Calculated properties

amorphous indium zinc oxide with an atomic In:Zn ratio of 1:2, In atom (bonded to 5 O; 3.94 Å from the defect) at an O vacancy (charge +2; the missing O was bonded to 2 In and 2 Zn; nearest metals Zn at 2.1 Å, Zn at 2.3 Å, In at 2.4 Å, In at 2.4 Å and Zn at 2.8 Å) / HSE06 on r2SCAN geometries (remark: such values missed their lab check, which had only other elements; a learned potential made the glass; includes a lasting rearrangement of the glass) / QCC C_Q for In-115: 174 MHz
bilayer of WSiGeN4 (N-Si-N-W-N-Ge-N from the bottom) on WSi2N4 sliding from AbBcBbA BaAcAaB to AbBcBbA CbBaBbC stacking, sites lettered from the bottom, anions in capitals, strained to a common lattice / LDA (remark: not checked against measurements; the LDA lacks long-range dispersion) / interlayer binding energy (in AbBcBbA BaAcAaB stacking): 13.26 meV/Å²
the reaction Al(C2H5)3* → Al(C2H5)2* + C2H5* on Al-terminated θ-CuAl2(001) precovered with 3.3 (Cp) per nm², 1.83 nm² cell / harmonic transition-state theory on optB88-vdW//rev-vdW-DF2 (remark: the same calculation in rev-vdW-DF2 missed its lab check on clean surfaces' barriers; the surface itself rearranges; the layer rearranges into a higher form than its reference, and a lower one may exist; the search may have missed a lower arrangement of the layer; the barrier may be far too high, as the top wasn't joined to the reactant; getting through the layer probably has a higher barrier; no saddle, as the path falls straight to the products; may be too fast, as any rise to the separated fragments isn't counted) / log₁₀ of the forward rate constant k$_{f}$ (s⁻¹) at 200 °C: -5.9 / log₁₀ of the forward rate constant k$_{f}$ (s⁻¹) at 300 °C: -3.0 / log₁₀ of the forward rate constant k$_{f}$ (s⁻¹) at 400 °C: -1.0 / base-10 logarithm of the reaction probability per incident gas molecule at 300 °C, if not blocked by the layer: -10.8
wurtzite AlN [P63mc], C on N's site next to C on N's site, charge 0, atom: C with 4 Al at 1.93 to 2.00 Å, part of the defect / PBEsol ΔSCF on r2SCAN geometries (remark: such values missed their lab check; less sure, as charge may have moved towards the hole) / C 1s binding energy minus that of carbon substituting for nitrogen in charge state -1: 2.07 eV
Si(100)-(2×1):H with one H on each dimer atom, etch step (*Si)Si(OH)3 + H2O(g) + H2O(g) → *SiH + H2O(g) + Si(OH)4(g) (H2O breaking the last Si-Si back bond, with a second H2O as the proton's relay; once the site has reacted with 2 H2O), 1.18 nm² cell / rev-vdW-DF2//r2SCAN+rVV10 (remark: not checked against measurements) / E$_{coads}$ of both molecules before reaction (negative if bound): -0.98 eV / reaction energy from the separated reactants to the separated products: -0.99 eV / reaction energy from the separated reactants to the adsorbed products, before desorption: -1.69 eV / total desorption energy of both volatile products: 0.69 eV
a single Pt adatom on one layer of pseudomorphic Cu on Pt(111) / PBEsol (remark: the same calculation in r2SCAN+rVV10 missed its lab check on metal adatoms; the added element's arrangement is assumed) / adatom adsorption energy E$_{ads}$ (gas-phase atom as zero, negative if bound): -5.255 eV
gaseous Si(OMe)3(O2CH), name: (formato)trimethoxysilane / G0W0@ωB97X-D3(BJ)//ωB97X-D3(BJ) (remark: not checked against measurements) / ionization energy of occupied level 16, counted from the highest, degenerate levels grouped: 21.4 eV / ionization energy of occupied level 17, counted from the highest, degenerate levels grouped: 22.7 eV / ionization energy of occupied level 18, counted from the highest, degenerate levels grouped: 23.2 eV / ionization energy of occupied level 19, counted from the highest, degenerate levels grouped: 31.3 eV / ionization energy of occupied level 20, counted from the highest, degenerate levels grouped: 32.2 eV / ionization energy of occupied level 21, counted from the highest, degenerate levels grouped: 33.9 eV
O at a Σ17(530)[001] STGB of bcc W, most stable interstitial site, one solute atom per 0.88 nm² / r²SCAN (remark: this method missed its lab check) / segregation energy with respect to the interstitial solute in bulk W (negative if bound): -2.97 eV
4H-SiC (P63mc) with a substitutional Be concentration of 1.3×10²¹/cm³ (2.78% of Si lattice sites), periodic array of neutral dopants, site beside 4 C (hexagonal), at the undoped r2SCAN lattice, site symmetry 3m, no spin-orbit coupling / HSE06 on r2SCAN geometries (remark: not checked against measurements) / calculated undoped host band gap: 3.137 eV
amorphous Si$_{40}$C$_{44}$H$_{60}$ (SiC:H, [H] = 42 at.%), reaction Si-H + CH3OH → Si-OCH3 + H2 of one molecule with one Si-H bond, mean over 3 typical bonds / r2SCAN on r2SCAN+rVV10 geometries (remark: the same calculation in r2SCAN+rVV10 missed its lab check on reaction energies; the glass is a bond-switching model) / reaction energy E$_{rxn}$ (w.r.t. the isolated molecule and bare glass, by-product outgassed, negative if downhill): 0.27 eV
oxidation by aqueous H$_{2}$O$_{2}$ plus NH$_{3}$ of the Si-Si back bond of Si(OH)-Si at a corner of an H-capped Si10 cluster ((111) model), 3 further explicit waters, etchant at 1 mol/L, its parts already together, multistep oxidation / ωB97M-V/C-PCM//B3LYP-D4 (remark: this method missed its lab check; no saddle was found, so a constrained structure stands in for it; in ωB97M-V/SMD it lies below a neighboring minimum, so is no barrier from that side) / free energy of the second transition state (Si–Si bond breaking) with respect to the isolated reactants at 25 °C: 56.6 kJ/mol
acid-assisted hydrolytic rupture of the Si–Br bond in Si(SiH$_{3}$)$_{3}$–Br (a cluster mimicking halogen-etched silicon) by the H$_{3}$O⁺ ion in aqueous media, no further explicit waters, etchant at 1 mol/L, direct path with no adduct / PBE0-D3(BJ)/SMD//B3LYP-D4 (remark: this method missed its lab check; the change with temperature is unreliable; with so few waters the barrier may be far off) / log10(k$_{Eyring}$/s⁻¹) per bond at 80 °C with 1 mol/L etchant: -17.2 / log10(k$_{Eyring}$/s⁻¹) per bond at 160 °C with 1 mol/L etchant: -12.8